Crystal & Case & Method & Remark & Mean energy of the second-lowest V d level in the valence band (above the valence band edge) [eV] & Bottom of the second-lowest V d level in the valence band (above the valence band edge) [eV] & Top of the second-lowest V d level in the valence band (above the valence band edge) [eV] & Filling of the second-lowest V d level in the valence band [%] & Share on V of the second-lowest V d level in the valence band [%] \\
\hline
2H-WS$_2$:V (P63/mmc, 12.5% W-site substitution, [V] = 2.3×10²¹ cm⁻³) & bulk layered crystal, periodic array of neutral dopants, at the undoped r2SCAN+rVV10 lattice, no spin-orbit coupling & LAK on r2SCAN+rVV10 geometries & not checked against measurements & -0.600 & -0.780 & -0.030 & 51 & 31 \\